First-principles data

PBEsol on rescaled r2SCAN geometries predicts that a free-standing 1.75 nm thick (110) film of HfN (Fm-3m) (11 atomic layers, 300 K, current along [1-10]) (remark: not checked against measurements) has a Sharvin conductance per unit width of 20.3 G₀/nm, a ballistic conductance per unit cross-sectional area of 0.900 ×10¹⁵ S/m², a ballistic conductance per unit area relative to bulk of 0.769, a conductivity ratio σ/σ_bulk assuming equal, constant relaxation times of 0.504 and a percentage of ballistic conductance carried by majority-spin electrons of 55 %.
PBEsol on rescaled r2SCAN geometries predicts that a free-standing (110) slab, 1.76 nm thick, of tetragonal Al3Os2 (I4/mmm) (at 300 K, for charge transport in the [1-1-1] direction in a slab of 8 atomic planes) (remark: not checked against measurements) has a ballistic conductance per unit width at E − EF = -0.2 eV of 9.44 G₀/nm, a ballistic conductance per unit width at E − EF = -0.1 eV of 8.93 G₀/nm, a ballistic conductance per unit width at E − EF = +0.1 eV of 6.44 G₀/nm and a ballistic conductance per unit width at E − EF = +0.2 eV of 5.76 G₀/nm.
DFT (r2SCAN) gives a free-standing (112) slab, 1.13 nm thick, of tetragonal niobium arsenide (I41md) (asymmetric slab of 10 atomic layers, ordered Cl adlayer of 3.2 atoms/nm² on the Nb-terminated top surface, T = 300 K, transport along [11-1]) (remark: not checked against measurements; magnetic here, unlike the bulk, perhaps spuriously; functionals differ widely on its moments; very sensitive to the Fermi level) a Sharvin conductance per unit width of 0.616 G₀/nm, a ballistic conductance per unit cross-sectional area of 0.0421 ×10¹⁵ S/m², a ballistic conductance per unit area relative to bulk of 1.42, a conductivity ratio σ/σ_bulk assuming equal, constant relaxation times of 0.667, a percentage of ballistic conductance carried by majority-spin electrons of 86 % and a ballistic conductance relative to the clean film along the same crystal direction of 0.581.
PBEsol + non-self-consistent spin-orbit coupling on rescaled r2SCAN geometries gives a free-standing 2.92 nm thick (111) film of TaN (Fm-3m) (23 atomic layers, both faces Ta-terminated, 300 K, current along [10-1]) (remark: not checked against measurements) a ballistic conductance per unit width at E − EF = -0.2 eV of 32.7 G₀/nm, a ballistic conductance per unit width at E − EF = -0.1 eV of 32.7 G₀/nm, a ballistic conductance per unit width at E − EF = +0.1 eV of 33.4 G₀/nm and a ballistic conductance per unit width at E − EF = +0.2 eV of 35.5 G₀/nm.
PBEsol + non-self-consistent spin-orbit coupling on rescaled r2SCAN geometries predicts that a free-standing (110) slab, 2.97 nm thick, of cubic AlOs (Pm-3m) (at 300 K, for charge transport in the [001] direction in a slab of 14 atomic planes) (remark: not checked against measurements) has a Sharvin conductance per unit width of 40.4 G₀/nm, a ballistic conductance per unit cross-sectional area of 1.06 ×10¹⁵ S/m², a ballistic conductance per unit area relative to bulk of 0.872 and a conductivity ratio σ/σ_bulk assuming equal, constant relaxation times of 0.688.
PBEsol + non-self-consistent spin-orbit coupling on rescaled r2SCAN geometries gives a free-standing (10-10) slab, 0.71 nm thick, of trigonal ditantalum nitride (P-3m1) (8 atomic planes, both surfaces truncated at the Ta plane 0.89 Å above the next Ta plane, current in the [1-210] direction at 300 K) (remark: not checked against measurements; functionals differ widely on its moments) a Sharvin conductance per unit width of 6.58 G₀/nm, a ballistic conductance per unit cross-sectional area of 0.721 ×10¹⁵ S/m², a ballistic conductance per unit area relative to bulk of 1.10 and a conductivity ratio σ/σ_bulk assuming equal, constant relaxation times of 0.580.
RPBE on rescaled r2SCAN geometries predicts that a free-standing (110) slab, 2.94 nm thick, of tetragonal molybdenum disilicide (I4/mmm) (13 atomic layers thick, top surface covered by an ordered hydrogen overlayer at 5.6 atoms nm⁻², T = 300 K, current ∥ [1-10]) (remark: not checked against measurements) has a Sharvin conductance per unit width of 8.57 G₀/nm, a ballistic conductance per unit cross-sectional area of 0.224 ×10¹⁵ S/m², a ballistic conductance per unit area relative to bulk of 1.93, a conductivity ratio σ/σ_bulk assuming equal, constant relaxation times of 1.47 and a ballistic conductance relative to the clean film along the same crystal direction of 1.03.
PBEsol on rescaled r2SCAN geometries predicts that a free-standing (101) slab, 1.88 nm thick, of tetragonal Al3Hf (I4/mmm) (Al3Ti-type (D022), 21 atomic planes, Al termination on both sides, truncated 0.90 Å above the next Al layer, 300 K, transport direction [1-1-1]) (remark: not checked against measurements; partly reconstructed from the ideal cut) has a ballistic conductance per unit width at E − EF = -0.2 eV of 10.7 G₀/nm, a ballistic conductance per unit width at E − EF = -0.1 eV of 10.1 G₀/nm, a ballistic conductance per unit width at E − EF = +0.1 eV of 8.24 G₀/nm and a ballistic conductance per unit width at E − EF = +0.2 eV of 7.55 G₀/nm.
PBEsol on rescaled r2SCAN geometries predicts that a free-standing (0001) slab, 0.87 nm thick, of hexagonal tantalum disilicide (P6222) (at 300 K, for charge transport in the [11-20] direction in a slab of 4 atomic planes) (remark: not checked against measurements) has a ballistic conductance per unit width at E − EF = -0.2 eV of 6.71 G₀/nm, a ballistic conductance per unit width at E − EF = -0.1 eV of 6.52 G₀/nm, a ballistic conductance per unit width at E − EF = +0.1 eV of 6.95 G₀/nm and a ballistic conductance per unit width at E − EF = +0.2 eV of 6.84 G₀/nm.
PBEsol on rescaled r2SCAN geometries gives a free-standing (100) slab, 1.12 nm thick, of orthorhombic palladium monosilicide (Pnma) (slab of 16 atomic planes cleaved to leave Si 0.97 Å above the underlying Pd plane on each face, conduction along [010] at 300 K) (remark: not checked against measurements) a Sharvin conductance per unit width of 6.08 G₀/nm, a ballistic conductance per unit cross-sectional area of 0.424 ×10¹⁵ S/m², a ballistic conductance per unit area relative to bulk of 0.850 and a conductivity ratio σ/σ_bulk assuming equal, constant relaxation times of 0.630.
PBEsol on rescaled r2SCAN geometries gives a free-standing (010) slab, 3.89 nm thick, of orthorhombic hafnium disilicide (Cmcm) (slab of 26 atomic planes cleaved to leave Si 2.10 Å above the underlying Hf plane on each face, conduction along [100] at 300 K) (remark: not checked against measurements) a ballistic conductance per unit width at E − EF = -0.2 eV of 17.5 G₀/nm, a ballistic conductance per unit width at E − EF = -0.1 eV of 17.2 G₀/nm, a ballistic conductance per unit width at E − EF = +0.1 eV of 18.3 G₀/nm and a ballistic conductance per unit width at E − EF = +0.2 eV of 21.2 G₀/nm.
PBEsol on rescaled r2SCAN geometries gives a free-standing 1.2 nm thick (10-10) film of NbSi2 (P6222) (17 atomic layers, both faces Si-terminated and cut 0.66 Å above the next Si layer, 300 K, current along [0001]) (remark: not checked against measurements) a Sharvin conductance per unit width of 5.12 G₀/nm, a ballistic conductance per unit cross-sectional area of 0.331 ×10¹⁵ S/m², a ballistic conductance per unit area relative to bulk of 0.943 and a conductivity ratio σ/σ_bulk assuming equal, constant relaxation times of 0.395.
RPBE on rescaled r2SCAN geometries gives a free-standing (10-10) slab, 1.17 nm thick, of hexagonal ruthenium (P63/mmc) (10 atomic layers thick, both surfaces Ru-terminated and cut 0.78 Å above the subsurface layer, ordered H overlayer of 8.7 atoms nm⁻² on top, T = 300 K, current in the [0001] direction) (remark: not checked against measurements; functionals differ widely on its moments) a Sharvin conductance per unit width of 14.2 G₀/nm, a ballistic conductance per unit cross-sectional area of 0.930 ×10¹⁵ S/m², a ballistic conductance per unit area relative to bulk of 0.564, a conductivity ratio σ/σ_bulk assuming equal, constant relaxation times of 0.308, a percentage of ballistic conductance carried by majority-spin electrons of 51 % and a ballistic conductance relative to the clean film along the same crystal direction of 0.851.
PBEsol on rescaled r2SCAN geometries predicts that a free-standing 0.84 nm thick (11-20) film of Pd2Al3 (P-3m1) (4 atomic layers, 300 K, current along [0001]) (remark: not checked against measurements) has a Sharvin conductance per unit width of 6.62 G₀/nm, a ballistic conductance per unit cross-sectional area of 0.609 ×10¹⁵ S/m², a ballistic conductance per unit area relative to bulk of 1.32 and a conductivity ratio σ/σ_bulk assuming equal, constant relaxation times of 1.07.
PBEsol + non-self-consistent spin-orbit coupling on rescaled r2SCAN geometries predicts that a free-standing 1.13 nm thick (101) film of W2N (I41/amd) (18 atomic layers, both faces W-terminated and cut 0.94 Å above the next N/W layer, 300 K, current along [1-1-1]) (remark: not checked against measurements; functionals differ widely on its moments) has a ballistic conductance per unit width at E − EF = -0.2 eV of 5.29 G₀/nm, a ballistic conductance per unit width at E − EF = -0.1 eV of 5.34 G₀/nm, a ballistic conductance per unit width at E − EF = +0.1 eV of 5.21 G₀/nm and a ballistic conductance per unit width at E − EF = +0.2 eV of 4.91 G₀/nm.
RPBE on rescaled r2SCAN geometries predicts that a free-standing (101) slab, 1.22 nm thick, of tetragonal zirconium trialuminide (I4/mmm) (D0_23, 25 layers, both faces aluminum-terminated, cutting plane 0.49 Å above the next aluminum layer, 300 K, conduction along [1-1-1]) (remark: not checked against measurements) has a Sharvin conductance per unit width of 4.44 G₀/nm, a ballistic conductance per unit cross-sectional area of 0.280 ×10¹⁵ S/m², a ballistic conductance per unit area relative to bulk of 0.917 and a conductivity ratio σ/σ_bulk assuming equal, constant relaxation times of 0.360.